[r2SCAN+rVV10] Ti₆O(0001) on top of InGaSb₂(100) [zincblende (110)]: shortest distance across = 2.57 Å, interface dipole = 0.38 eV